DFT results

We ran DD-r2SCANH with spin-orbit coupling on tetragonal CuAlSnSe4 (I-4) and found that its computed band gap is 1.6 eV. Experimentally, CuAlSnSe4 (tetragonal) has a band gap of 1.9 eV.
When Mg2HgZnSe4 (I-42m) is calculated with HSE, the computed least direct gap is 2.14 eV.
We ran r²SCAN on monoclinic FeSi17N24 (Pm) and found that its largest atomic moment is 2.91 μB, its magnetisation is 0.00 T and its lead of parallel spins over the best other order is -4 meV per magnetic atom.
When a (101)-oriented surface of tetragonal Sr5O4 (I4/m) is calculated with r²SCAN, the surface energy is 0.6 J/m².
We ran r²SCAN on orthorhombic Pd5Cd3 (Cmmm) and found that its magnetic moment is 0.0 μB per atom.
We ran RPA, on RPBE's structures on a (101)-oriented surface of orthorhombic YPd2Cu2Ag (Imm2) (sites: 2) and found that its adsorption energy of CO in the RPA is -0.72 eV.
We ran r2SCAN+U on Sr15Ni16MoO48 (P1) (remark: the magnetic order is undecided) and found that its magnetic moment is 0.1 μB per atom.
We ran r²SCAN on LuPd2Ge (Pnma) and found that its shear modulus is 51 GPa and its Young's modulus is 135 GPa.
We ran RPBE on a (110)-oriented surface of monoclinic Cd2Sn2Sb3As (C2) (remark: relaxed again to a volume 9% larger than its try's) and found that its adsorption energy of CO by RPBE is -0.04 eV, its adsorption energy of COOH by RPBE is 0.08 eV and its adsorption energy of CO less that of COOH by RPBE is -0.12 eV.
We ran GGA-PBEsol on orthorhombic NbPtGe (Pnma) and found that its magnetic moment is 0.0 μB per atom.
When η6-Cu5Sn4 is calculated with r2SCAN+rVV10, the formation energy is 0.0 eV per atom.
When tetragonal LaZn11 (I41/amd) is calculated with revTPSS, the magnetic moment is 0.0 μB per atom.
We ran r2SCAN+rVV10 on triclinic BaSrCeBiO6 (P-1) and found that its volume is 16 Å³ per atom.
When a (111)-oriented surface of cubic AuIn2 (Fm-3m) (slab: large) is calculated with BEEF-vdW, on RPBE's structures (remark: relaxed again to a volume 10% larger than its try's), the adsorption energy of COOH by BEEF-vdW is -0.12 eV, the adsorption energy of HCOO by BEEF-vdW is -1.11 eV and the adsorption energy of COOH less that of HCOO by BEEF-vdW is 0.99 eV.
We ran r2SCANh on Ag3BiTe4 (P-1) and found that its computed least direct gap is 0.65 eV, its density is 7.70 g/cm³ and its energy above competing phases is 43 meV/atom.
When tetragonal CrTiSbO6 (P42nm) is calculated with HSE, the magnetic moment is 0.0 μB per atom.